We ran r²SCAN on TiNb2O4 (space group P-1) and found that its mean atomic volume is 12.1 Å³ per atom. When MgNi10Fe14O32 (space group C2/m) is calculated with r²SCAN, the mean atomic volume is 10.1 Å³ per atom. We ran r2SCAN+rVV10 on Ta3Te5 (space group P21/m) and found that its mean atomic volume is 26.2 Å³ per atom. We ran r2SCAN+rVV10 on YAl3S6 (space group Cc) and found that its mean atomic volume is 22.5 Å³ per atom. We ran r²SCAN on MgNpRuO6 (space group P-31c) and found that its mean atomic volume is 11.5 Å³ per atom. When MgMn4Ge3 (space group Cmmm) is calculated with r²SCAN, the mean atomic volume is 15.7 Å³ per atom. We ran r2SCAN+rVV10 on La3As4 (space group P21/m) and found that its mean atomic volume is 27.8 Å³ per atom. When Au3Ru2O6 (space group C2/m) is calculated with r²SCAN, the mean atomic volume is 13.3 Å³ per atom. We ran r²SCAN on Ti5Nb2Mn9Zn2 (space group P1) and found that its mean atomic volume is 14.9 Å³ per atom. When Sr3V2MoGe3 (space group Pmmn) is calculated with r²SCAN, the mean atomic volume is 24.8 Å³ per atom. We ran r2SCAN+U+rVV10 on YVI5 (space group C2/m) and found that its mean atomic volume is 38.0 Å³ per atom. We ran r2SCAN+rVV10 on Co3TiS5 (space group P-3m1) and found that its mean atomic volume is 14.6 Å³ per atom. We ran r2SCAN+rVV10 on AgMg2InTe4 (space group I-4) and found that its mean atomic volume is 33.4 Å³ per atom. When Sc3PtC4 (space group Immm) is calculated with r²SCAN, the mean atomic volume is 11.8 Å³ per atom. We ran r²SCAN on ScPtAs (space group F-43m) and found that its mean atomic volume is 19.2 Å³ per atom. When Cu2HfO4 (space group P2/c) is calculated with r²SCAN, the mean atomic volume is 11.8 Å³ per atom.